Computed values

NbVO4 [C2221] was studied in r2SCAN+U, where its absolute value of the nuclear quadrupole coupling constant of vanadium equals 7.03 MHz and its V NQR frequency ν_NQR (highest line) equals 1.46 MHz. Within r2SCAN meta-GGA, cubic Nb-Au-Zn compound Nb3AuZn [P213] is found to have an absolute value of the nuclear quadrupole coupling constant of zinc of 5.49 MHz and a Zn NQR frequency ν_NQR (highest line) of 1.65 MHz. Within r2SCAN meta-GGA, CsNa(BH4)2 [R-3m] is found to have an absolute value of the nuclear quadrupole coupling constant of sodium of 0.136 MHz, a Na NQR frequency ν_NQR (highest line) of 0.068 MHz, an electric field gradient V_zz at B of -0.38 ×10²¹ V/m², a (V_xx − V_yy)/V_zz at the B site of 0.00, an absolute value of the nuclear quadrupole coupling constant of boron of 0.375 MHz and a B NQR frequency ν_NQR (highest line) of 0.187 MHz. rhombohedral Mg2Pd3Si (magnesium palladium silicide) [R-3m] was studied in r2SCAN meta-GGA, where its absolute value of the nuclear quadrupole coupling constant of palladium equals 174 MHz, its Pd NQR frequency ν_NQR (highest line) equals 47.3 MHz, its electric field gradient V_zz at Si equals -3.97 ×10²¹ V/m² and its (V_xx − V_yy)/V_zz at the Si site equals 0.00. Within r2SCAN meta-GGA, orthorhombic Sr4GaTaO8 (strontium gallium tantalum oxide) [Cmmm] is found to have an absolute value of the nuclear quadrupole coupling constant of tantalum of 695 MHz and a Ta NQR frequency ν_NQR (highest line) of 149 MHz. monoclinic Cs2OHF [P21/m] was studied in r2SCAN meta-GGA, where its absolute value of the nuclear quadrupole coupling constant of hydrogen equals 0.338 MHz, its H NQR frequency ν_NQR (highest line) equals 0.255 MHz, its electric field gradient V_zz at F equals 0.51 ×10²¹ V/m² and its (V_xx − V_yy)/V_zz at the F site equals 0.22. Ba2CaAl2Sb4 [C2/m] was studied in r2SCAN+rVV10, where its absolute value of the nuclear quadrupole coupling constant of calcium equals 2.96 MHz, its Ca NQR frequency ν_NQR (highest line) equals 0.635 MHz, its electric field gradient V_zz at Al equals -1.45 ×10²¹ V/m², its (V_xx − V_yy)/V_zz at the Al site equals 0.22, its absolute value of the nuclear quadrupole coupling constant of aluminum equals 5.13 MHz and its Al NQR frequency ν_NQR (highest line) equals 1.52 MHz. orthorhombic Sc4InS2 (scandium indium sulfide) [Cmcm] was studied in r2SCAN meta-GGA, where its absolute value of the nuclear quadrupole coupling constant of sulfur equals 1.57 MHz and its S NQR frequency ν_NQR (highest line) equals 0.855 MHz. tetragonal Ca-Mg-Ga-Al compound Ca2MgGa4Al3 [P-4m2] was studied in r2SCAN meta-GGA, where its absolute value of the nuclear quadrupole coupling constant of magnesium equals 3.98 MHz and its Mg NQR frequency ν_NQR (highest line) equals 1.20 MHz. LiCrBO3 [P-1] was studied in r2SCAN+U, where its absolute value of the nuclear quadrupole coupling constant of chromium equals 30.0 MHz, its Cr NQR frequency ν_NQR (highest line) equals 15.2 MHz, its electric field gradient V_zz at B equals 2.85 ×10²¹ V/m², its (V_xx − V_yy)/V_zz at the B site equals 0.14, its absolute value of the nuclear quadrupole coupling constant of boron equals 2.80 MHz and its B NQR frequency ν_NQR (highest line) equals 1.40 MHz. Within r2SCAN meta-GGA, tetragonal Ag6GeO8S [I41/amd] is found to have an absolute value of the nuclear quadrupole coupling constant of sulfur of 0.292 MHz and a S NQR frequency ν_NQR (highest line) of 0.146 MHz. Within r2SCAN+U, monoclinic BaCaNiF7 (barium calcium nickel fluoride) [P21/c] is found to have an absolute value of the nuclear quadrupole coupling constant of calcium of 2.93 MHz, a Ca NQR frequency ν_NQR (highest line) of 0.623 MHz, an electric field gradient V_zz at Ni of 10.7 ×10²¹ V/m², a (V_xx − V_yy)/V_zz at the Ni site of 0.92, an absolute value of the nuclear quadrupole coupling constant of nickel of 41.9 MHz and a Ni NQR frequency ν_NQR (highest line) of 23.7 MHz.